* trigonal MgCu2Zn3O6 in P31m: r²SCAN ρ_calc 5.244 g/cm³, average nearest-neighbor distance 1.953 angstrom, unit-cell edge length a 5.537 angstrom, length of lattice vector c 5.290 angstrom, Cu–neighbour distance averaged over the 4 closest atoms 1.966 angstrom
* orthorhombic ScCuSnS3 in Cmc21, (110)-oriented surface, thickness t = 7.2 Å: HSE12 E_vac − E_VBM 5.72 eV
* tetragonal TiVC in I-4m2: rMS-RPBEl (remark: doubtful: it includes the strain energy of another functional's geometry) formation energy from the elements -0.52 eV per atom
* rhombohedral Y5Zr3N8 in R-3m, neutral V(Y) center (site 2 of 3), 32-atom simulation cell: r²SCAN mean outward displacement of first-shell atoms from the defect site 0.094 angstrom, largest host-atom relaxation distance 0.104 angstrom
* orthorhombic TiRuGe in Pnma, neutral V(Ru) center, 24-atom cell, chemical potentials of the pure elements: PET-MAD-S 1.6 (machine-learned potential) defect formation energy 1.53 eV
* tetragonal Ta5Cu4Ge4 in I4/m: PET-OMat-S (machine-learned potential) formation energy from the elements -0.22 eV per atom
* Au3Cu, (0001)-oriented film, approximately 12 Å in thickness, {0001}-oriented in the parent hexagonal frame, silver in place of the outermost gold: HSE calculated bandgap 0.00 eV
* monoclinic ordered Ga0.625Al0.375P in Cm, Ge(P) center (site 4 of 8), 1 out of 16: r2SCAN+D3(BJ) substitution energy 2.04 eV
* trigonal Si5C3 in P3m1, (11-20)-oriented surface, thickness t = 7.9 Å: HSE03 (remark: doubtful: it includes the strain energy of another functional's geometry) γ_surf 1.44 J m-2
* monoclinic Cr2AgS4 in C2/m, (001)-oriented surface, thickness t = 5.3 Å: GGA-PBEsol average nearest-neighbor distance 2.142 angstrom, geometric slab thickness excluding atomic radii 4.075 angstrom, min. internuclear distance 2.049 angstrom
* orthorhombic K4H3Cl in Cmmm, neutral V(H) center (site 1 of 2), 48-atom cell, chemical potentials of the pure elements: r²SCAN defect formation energy 1.12 eV
* NiAl in I41/amd, Au substituting for Ni, 1 in 18: optB86b-vdW DOS within ~0.4 eV of EF 0.258 states/eV per atom